SiCl4 adsorbate on a bare α-MoO3(010) slab, intact molecule, surface coverage 0.77 nm^-2; r2SCAN+rVV10; closest nonbonded contact between adsorbate Cl and surface O 3.25 Å; largest Si-Cl bond length change upon adsorption 0.005 Å
ClF3 on amorphous SiO2 with 4.1 Si-CH3 groups/nm², intact molecule, surface coverage 0.69 nm^-2; r2SCAN+rVV10 (remark: one small patch, and a learned potential made the glass; at best metastable, as a reacted form is lower in r2SCAN+rVV10); closest nonbonded contact between adsorbate Cl and surface O 2.65 Å; largest Cl-F bond length change upon adsorption 0.025 Å
HCl on hydroxylated α-Al2O3(0001) (5.1 terminal OH, 5.1 bridging OH per nm²), intact molecule, surface coverage 0.73 nm^-2; r2SCAN+rVV10 (remark: at best metastable, as a reacted form is lower in r2SCAN+rVV10); closest nonbonded contact between adsorbate Cl and surface O 2.92 Å; largest Cl-H bond length change upon adsorption 0.006 Å